First-principles data

InP (space group F-43m), Be on In's site at the antiphase boundary on (110), after sliding sideways from the ideal structure, charge -1 by r²SCAN => Bader charge on Be at the site closest to the fault plane 1.54 e, nearest-neighbor distance of Be on the site nearest the fault plane 2.208 Å, net atomic charge of Be from Bader analysis, far from the fault 1.61 e, nearest-neighbor distance of Be far from the fault 2.257 Å